First-principles data

formula & case & theory & remark & energy relative to AcBbA BaAcB stacking [meV per unit cell] & interlayer distance between facing atomic planes [Å] \\
\hline
bilayer of α-In2Se3-type In2S3 (fourfold side down) on α-In2Se3-type In2S3 (fourfold side up) with its upper layer shifted 5/6 of the cell's long diagonal from AcBbA AcCbA stacking & sites lettered from the bottom, anions in capitals, AcBbA BaAcB is at 1/3 & r2SCAN+rVV10 & not checked against measurements; a layer's own planes slip at some shifts, so it may keep its form only by symmetry & 55.23 & 3.357 \\
bilayer of α-In2Se3 (fourfold side down) on α-In2Se3 (fourfold side up) in AcBbA AcCbA stacking & sites labeled bottom to top, uppercase for anions and lowercase for cations & DFT (LDA) & not checked against measurements & 80.07 & 3.751 \\